Computed values

When [Au(C2O4)2]⁻(aq) (square planar, singlet, ligand bound by 4 carboxyl O; ligand, in any protonation state: oxalate) is calculated with ωB97M-V/SMD//B3LYP-D4 with no outer waters, the Wiberg bond index (WBI) for Au–O(carboxyl) is 0.40.